{"formula": "Si impurity in strained Ge(001) under Sb (ε = −3%, Δμ_Sb = −0.12 eV)", "xc": "r²SCAN", "surface free energy [J m⁻²]": 0.362, "distance to the nearest boundary in the phase diagram [eV]": 0.66, "segregation energy E_seg [eV]": 0.0420}
{"formula": "Bi in Si(001) at +3% strain under Br at Δμ = −0.4 eV", "xc": "LDA", "surface free energy [J m⁻²]": 0.627, "potential at the clearing threshold [eV]": -1.14, "surface stress (mean) [N/m]": 0.323, "distance to the nearest boundary in the phase diagram [eV]": 0.73, "segregation energy E_seg [eV]": -1.31}